Ti2Mn3Co (R-3m); DFT-r2SCAN; elastic tensor component C12 5.8 GPa; elastic tensor component C13 0.3 GPa
Hf₂Fe₇ (C2/m, no. 12); DFT-r2SCAN; elastic tensor component C35 -0.3 GPa
ScHf₂Zn (I4/mmm, no. 139); DFT-r2SCAN; elastic tensor component C11 161 GPa; elastic tensor component C12 46.4 GPa; elastic tensor component C13 73.3 GPa; elastic tensor component C33 132 GPa; elastic tensor component C44 85.7 GPa; elastic tensor component C66 66.4 GPa
BaIn4 (P-1); DFT-r2SCAN; elastic tensor component C46 -0.4 GPa; elastic tensor component C56 -2.6 GPa
Ba2Mg3GaGe4 (P-4m2); DFT-r2SCAN; elastic tensor component C66 23.5 GPa
CaRh6P4 (P-6m2); DFT-r2SCAN; elastic tensor component C44 24.9 GPa
TaCuSn2 (P4/nmm); DFT-r2SCAN; elastic tensor component C44 26.2 GPa
Ag₂SF (Imma, no. 74); DFT-r2SCAN; elastic tensor component C12 53.3 GPa
Ag₄ZnPd₃O₈ (C2/m, no. 12); DFT-r2SCAN; elastic tensor component C22 183 GPa
Mn2Bi3 (R-3c); DFT-r2SCAN; elastic tensor component C14 0.3 GPa
YFe₂GeP (I4mm, no. 107); DFT-r2SCAN; elastic tensor component C44 55.0 GPa
Mg3ZnAl (C2/m); DFT-r2SCAN; elastic tensor component C46 -0.3 GPa
Ti₂CBi (Pmmn, no. 59); r²SCAN+rVV10; elastic tensor component C55 9.0 GPa
Cu2Sb2Se5 (C2/m); r²SCAN+rVV10; elastic tensor component C46 -1.6 GPa
MgCoMn₃O₈ (Cm, no. 8); r²SCAN+U; elastic tensor component C11 213 GPa; elastic tensor component C12 88.6 GPa; elastic tensor component C13 89.8 GPa; elastic tensor component C22 254 GPa; elastic tensor component C23 76.0 GPa; elastic tensor component C33 248 GPa
CoP2O7 (P21); r²SCAN+U; elastic tensor component C46 -25.2 GPa
ZrCo₄Al (F4̄3m, no. 216); DFT-r2SCAN (remark: elastically unstable); elastic tensor component C11 141 GPa; elastic tensor component C12 177 GPa; elastic tensor component C44 34.7 GPa
La2CoSn2 (C2/m); DFT-r2SCAN; elastic tensor component C46 1.3 GPa
BaY₂Mg₉ (R3̄m, no. 166); DFT-r2SCAN; elastic tensor component C11 65.1 GPa; elastic tensor component C12 21.3 GPa; elastic tensor component C13 19.7 GPa; elastic tensor component C33 72.3 GPa; elastic tensor component C44 23.8 GPa; elastic tensor component C14 2.7 GPa
TaV₆Mo₂ (C2/m, no. 12); DFT-r2SCAN; elastic tensor component C12 116 GPa
Rh₂Al₈Ge (C2/m, no. 12); DFT-r2SCAN; elastic tensor component C46 -0.1 GPa
CsMo₆Se₇ (R3̄, no. 148); DFT-r2SCAN; elastic tensor component C15 -3.7 GPa
MgFeNi₂C (P4/mmm, no. 123); DFT-r2SCAN; elastic tensor component C66 64.1 GPa
WFe₁₄Al (P4/mmm, no. 123); DFT-r2SCAN; elastic tensor component C44 84.0 GPa; elastic tensor component C66 77.8 GPa
MnScIrO₆ (P3̄1c, no. 163); r²SCAN+U; elastic tensor component C13 105 GPa
Ni₃Rh₂B₂ (C2/m, no. 12); DFT-r2SCAN; elastic tensor component C35 3.6 GPa
RhPd₃In₄ (P4/mmm, no. 123); DFT-r2SCAN; elastic tensor component C12 126 GPa
Mg₈Ag₂Au (C2/m, no. 12); DFT-r2SCAN; elastic tensor component C46 2.0 GPa
BaPt₂GeSb (P2₁/m, no. 11); DFT-r2SCAN; elastic tensor component C12 54.6 GPa; elastic tensor component C22 163 GPa
V7Co (I4/mmm); DFT-r2SCAN; elastic tensor component C11 266 GPa; elastic tensor component C12 168 GPa; elastic tensor component C13 136 GPa
AgGe₃Te₄ (Pm, no. 6); r²SCAN+rVV10; elastic tensor component C44 7.6 GPa; elastic tensor component C15 -6.5 GPa
ordered Mg₀.₅Zn₂.₅Ga₄ (I4̄, no. 82); DFT-r2SCAN; elastic tensor component C44 35.3 GPa